DFT results

CoNi$_3$GeSi$_3$ (space group Pm), +2% (010) biaxial strain
functional: DFT-LDA
volume per atom: 11.8 A^3/atom

MnCuP (space group Pnma)
functional: PET-OMat-S (machine-learned potential)
volume per atom: 12.1 A^3/atom

hafnium silicon telluride, ultrathin sheet, biaxially strained in plane by +0.5%
functional: optB88-vdW
remark: doubtful
electronic density of states near the Fermi level (within about 0.2 eV): 0.294 states/eV per atom

Na$_3$CuH$_4$O$_4$ (space group Cm)
functional: PBE+D3(BJ)
remark: doubtful: it includes the strain energy of another functional's geometry
formation energy per atom: -1.10 eV per atom

hexagonal tungsten carbide
functional: BLYP
calculated electronic band gap: 0.00 eV
experiment: band gap = 0 eV (a metal, no gap)

Sn$_3$STe$_2$ (space group P$\bar{3}$m1), uniaxial [0001] strain of +2%, laterally clamped
functional: DFT (PBEsol)
remark: without LO-TO splitting
highest Γ-point phonon frequency: 174 cm-1

Zr$_2$S$_3$Se (space group P3m1)
functional: GFN1-xTB (tight binding)
remark: doubtful: it relaxed to a cell whose proportions differ from the given one's by over 8%
Hill shear modulus: 17.49 GPa
isotropic Young's modulus in the Voigt–Reuss–Hill (VRH) scheme: 47.16 GPa
elastic constant C$_{11}$: 109.7 GPa
elastic constant C$_{12}$: 51.14 GPa
elastic constant C$_{13}$: 23.30 GPa

Hf2Zr3TaN6 (space group P3m1), -3% biaxial strain in the (0001) plane
functional: SevenNet-l3i5 (machine-learned potential)
volume per atom: 11.3 A^3/atom

K2AgSbBr6 (space group Fm-3m)
functional: SevenNet-l3i5 (machine-learned potential)
formation energy per atom: -1.10 eV per atom

SnGe$_2$SiO$_8$ (space group Pmmm), -0.75% (001) biaxial strain
functional: PBE0@PBE
calculated E$_g$^dir: 4.106 eV

LaAgGa3 (space group I-4m2)
functional: DFT-LDA
electronic density of states near the Fermi level (within about 0.2 eV): 0.263 states/eV per atom

zirconium monochloride, ultrathin sheet
functional: DFT (PBE)
electronic density of states near the Fermi level (within about 0.2 eV): 0.249 states/eV per atom